{"compound": "Ta2MoCN2", "space_group": "P3m1", "method": "DFT (PBEsol)", "bulk modulus K [GPa]": 361}